## initially clean Mo(110) with 4.8 Br atoms added per nm², recoil ejection of Br from the surface, T = 0 K, cell area A = 0.84 nm², E_recoil = 4.395 eV, outward and ⊥ surface, outermost Br bound to 3 substrate Mo atoms, single trajectory
r2SCAN molecular dynamics results
remark: the fragment may still share charge with the slab where its flight was stopped
normal kinetic energy of the Br atom at 16.59 fs: 3.77 eV
normal kinetic energy of the Br atom at 35.61 fs: 2.79 eV
normal kinetic energy of the Br atom at 53.97 fs: 2.09 eV
normal kinetic energy of the Br atom at 79.98 fs: 1.44 eV
normal kinetic energy of the Br atom at 111.11 fs: 1.04 eV
normal kinetic energy of the Br atom at 140.53 fs: 0.85 eV

## initially clean Cu(111) with 9.1 Br atoms added per nm², recoil ejection of Br from the surface, 2.922 eV Br recoil perpendicular to and away from the surface, outermost site, 1 Br–Cu surface bond, cell area 0.66 nm², 0 K, one run
r2SCAN molecular dynamics results
normal kinetic energy of the Br atom at 22.33 fs: 2.32 eV
normal kinetic energy of the Br atom at 42.46 fs: 1.70 eV
normal kinetic energy of the Br atom at 71.3 fs: 1.10 eV
normal kinetic energy of the Br atom at 106.13 fs: 0.70 eV
normal kinetic energy of the Br atom at 147.98 fs: 0.46 eV